Computed values

tetragonal Zr2NbPt9 (P4/mmm) / r2SCAN / magnitude of CQ(Nb): 18.5 MHz / highest zero-field quadrupole resonance frequency of the Nb nuclei: 3.09 MHz
triclinic Fe10O11 (P-1) / r2SCAN+U / stiffness coefficient c44: 73.6 GPa / stiffness coefficient c55: 76.8 GPa / stiffness coefficient c66: 65.4 GPa / stiffness coefficient c14: 12.3 GPa / stiffness coefficient c15: 2.9 GPa / stiffness coefficient c16: -10.1 GPa